Calculated properties

1. Ag₂SnSiTe₄ (Fmm2), neutral vacancy on the tellurium sublattice (V_{Te}) (site 1 of 2), 32-atom supercell: r²SCAN mean outward shift of the defect site's first shell of neighbours 0.725 Å, largest shift of a host atom 1.595 Å
2. Ta₄B₃Sn (P6₃/mmc), neutral vacancy on the tantalum sublattice (V_{Ta}) (6-fold site), 48-atom supercell: r²SCAN mean outward shift of the defect site's first shell of neighbours -0.042 Å, largest shift of a host atom 0.111 Å
3. InGaAl₂N₄ (Amm2), neutral indium on the gallium site (In_{Ga}), 32-atom supercell: r²SCAN mean outward shift of the defect site's first shell of neighbours 0.150 Å, largest shift of a host atom 0.157 Å
4. Ga₅AlNP₅ (Pm), neutral phosphorus on the gallium site (P_{Ga}) (site 1 of 5), 24-atom supercell: r²SCAN (remark: doubtful: the result may have an error that comes from the set-up or the analysis) mean outward shift of the defect site's first shell of neighbours -0.142 Å